r²SCAN run on ScCoIn5 [P4/mmm] finished: ε″ (interband, 0.5 eV) = 38, ε″ (interband, 0.75 eV) = 29, ε″ (interband, 1 eV) = 29, ε″ (interband, 1.25 eV) = 27, ε″ (interband, 1.5 eV) = 27, ε″ (interband, 2 eV) = 37
HSE run on NbHBr6 [P-1] finished: computed lowest direct bandgap = 2.27 eV, computed Eg^SOC = 2.15 eV
r²SCAN run on Ti2Ni3Al [P4/mmm] finished: Vzz at the Ti nucleus = -0.08 ×10²¹ V/m², EFG asymmetry (Ti) = 0.00, modulus of the titanium nuclear quadrupole coupling e²Qq/h = 0.497 MHz, highest ν_NQR(Ti) = 0.106 MHz, Vzz at the Al nucleus = -0.93 ×10²¹ V/m², EFG asymmetry (Al) = 0.00
r2SCAN+rVV10 run on C4H6EuN3O7 [P3221] finished: hole effective mass in the ab plane = 20 m0
r2SCAN + spin-orbit coupling run on Y2Te4SO14 [P-1] finished: VB spin splitting = 0.00 meV, VB spin-splitting coefficient α = 0.00 eV Å, spin splitting of the conduction band = 0.00 meV, k-linear conduction-band spin-splitting coefficient = 0.00 eV Å
r2SCAN+U run on Sr4LaMn5O13 [Pm] finished: stiffness coefficient c11 = 211 GPa, stiffness coefficient c12 = 88.8 GPa, stiffness coefficient c13 = 73.6 GPa, stiffness coefficient c22 = 282 GPa, stiffness coefficient c23 = 93.8 GPa, stiffness coefficient c33 = 218 GPa
r²SCAN run on Ra2GdAmO6 [Fm-3m] finished: atomic volume = 17.1 A^3/atom
r²SCAN run on Ca3Ag8 [Im-3m] finished: bulk elastic modulus = 56 GPa
r²SCAN run on Y2PtGe2 [P4/mbm] finished: per-atom electron population of the occupied Ge(4p) states = 2.9, occupied Ge 4p band centre relative to EF = -3.38 eV
r²SCAN run on MnCoRuGa [F-43m] finished: mean Bader charge on manganese atoms = 0.66 e, mean Bader charge on cobalt atoms = -0.15 e, mean Bader charge on ruthenium atoms = -0.82 e, mean Bader charge on gallium atoms = 0.31 e
r2SCAN+U run on V(PO4)(OH) [P-1] finished: hole effective mass at 26 degrees from the direction perpendicular to the bc plane = 2.5 m0, hole eff. mass (9° from [10−1]) = 4.7 m0, effective hole mass at 6 degrees from the direction perpendicular to the a–c plane = 16 m0
r²SCAN run on CuRuTaO6 [P4_2nm] finished: electron effective mass m* = 2.80 m0
r²SCAN run on FrY(CO3)2 [C2/c] finished: heat of formation = -2.27 eV/atom
r2SCAN+rVV10 run on La2PS [P4/mmm] finished: ωp = 4.23 eV, root-mean-square Fermi velocity = 7.27 ×10⁵ m/s, ρ0λ product = 20.1 ×10⁻¹⁶ Ω m², lowest free-carrier plasma energy = 4.17 eV, max. plasma freq. = 4.37 eV, figure of merit ρλ along the optimal transport axis = 19.5 ×10⁻¹⁶ Ω m²
r2SCAN+rVV10 run on LaY2ScSe6 [R3] finished: ⟨V_Bader⟩(La) = 22.5 Å3, ⟨V_Bader⟩(Y) = 15.4 Å3, ⟨V_Bader⟩(Sc) = 11.2 Å3, ⟨V_Bader⟩(Se) = 36.7 Å3
r²SCAN run on Ti6AuSb2 [P-62m] finished: ε″ (interband, 3 eV) = 17, ε″ (interband, 5 eV) = 7.9
r²SCAN run on CoIr2Ge4 [C2/m] finished: per-atom electron population of the occupied Ge(4p) states = 2.6, occupied Ge 4p band centre relative to EF = -3.65 eV
r²SCAN run on Ca8Cu2Al [C2/m] finished: ⟨V_Bader⟩(Ca) = 20.2 Å3, ⟨V_Bader⟩(Cu) = 57.5 Å3, ⟨V_Bader⟩(Al) = 70.0 Å3
r²SCAN run on Li3Pt2P [I41/amd] finished: ωp = 3.86 eV, root-mean-square Fermi velocity = 5.67 ×10⁵ m/s, ρ0λ product = 19.9 ×10⁻¹⁶ Ω m², lowest free-carrier plasma energy = 3.09 eV, max. plasma freq. = 4.19 eV, figure of merit ρλ along the optimal transport axis = 16.9 ×10⁻¹⁶ Ω m²
r²SCAN run on MnRu3 [Imm2] finished: mean Bader charge on manganese atoms = 0.66 e, mean Bader charge on ruthenium atoms = -0.22 e
r2SCAN shifted to the HSE06 gap + spin-orbit coupling run on BiOF (bismuthyl fluoride) [Pnma] finished: absorption threshold for vertical transitions at α = 1 μm⁻¹ = 4.18 eV, computed E_onset − Eg = 0.07 eV, absorption threshold for vertical transitions at α = 10 μm⁻¹ = 4.44 eV, α_direct at λ = 589 nm = 0.00 per μm, photovoltaic efficiency limit of a 0.5 μm film from direct optical transitions = 0.0 %
r²SCAN run on HfZnGe [I4/mmm] finished: D(EF) = 0.33 per eV per atom
r²SCAN run on Sc3ZrSi8 [Pmm2] finished: real relative permittivity (n² − k²) at 633 nm = 1.6, imaginary part of the dielectric function at 633 nm = 23
r²SCAN run on KPaVO5 [C2/c] finished: magnetic moment on the protactinium atom = 0.08 Bohr magnetons, magnetic moment on the vanadium atom = 0.68 Bohr magnetons
r²SCAN run on Y2CuAl3 [Cm] finished: mean Bader charge on yttrium atoms = 1.53 e, mean Bader charge on copper atoms = -1.64 e, mean Bader charge on aluminum atoms = -0.47 e
r2SCAN+rVV10 run on Rb6AlSb3 [P2_1/m] finished: mean Bader charge on rubidium atoms = 0.71 e, mean Bader charge on aluminum atoms = 1.45 e, mean Bader charge on antimony atoms = -1.90 e
r²SCAN run on Ca2PtGe3 [Fmmm] finished: D(EF) with spin-orbit interaction = 0.34 per eV per atom
r²SCAN run on Sc3CSe2 [C2/m] finished: Sc 3d projected DOS at the Fermi level (states/eV per Sc atom) = 0.64, C 2p projected DOS at the Fermi level (states/eV per C atom) = 0.050, Se 4p projected DOS at the Fermi level (states/eV per Se atom) = 0.052
r²SCAN run on NaAcP2S6 [P-1] finished: mean Bader charge on sodium atoms = 0.89 e, mean Bader charge on actinium atoms = 2.13 e, mean Bader charge on phosphorus atoms = 1.34 e, mean Bader charge on sulfur atoms = -0.95 e
r²SCAN run on RbEuPO4 [Pnma] finished: DOS effective mass md* of the conduction band = 0.29 m0, effective density of states for electrons at T = 300 K = 4e+18 cm⁻³, energy separation to the next conduction band of the same spin = 0.85 eV, spin splitting between the conduction band edges = 0.39 eV, valence-band density-of-states effective mass = 47 m0, valence band effective density of states Nv at 300 K = 8.2e+21 cm⁻³
HSE run on Na3GdCl6 [R3] finished: computed lowest direct bandgap = 6.59 eV
r2SCAN+rVV10 run on KGdS2 [R-3m] finished: Vzz at the K nucleus = -1.70 ×10²¹ V/m², EFG asymmetry (K) = 0.00, modulus of the potassium nuclear quadrupole coupling e²Qq/h = 2.48 MHz, highest ν_NQR(K) = 1.24 MHz, Vzz at the Gd nucleus = 4.58 ×10²¹ V/m², EFG asymmetry (Gd) = 0.01